First-principles data

## slab model of the orthorhombic Pca21 HfO₂ (100) surface (free-standing, 6 cation layers), polar axis ∥ c, uncapped, 1×2 cell, Hf-site Y doping in the surface cation plane, 2 Y and 1 O vacancy per 51 Å²
one-shot HSE06 on r²SCAN+rVV10 orbitals and geometries results
remark: not checked against measurements; the doped film is only metastable
dissolution energy of bixbyite Y₂O₃ with displaced host cations forming monoclinic HfO₂: 0.184 eV per Y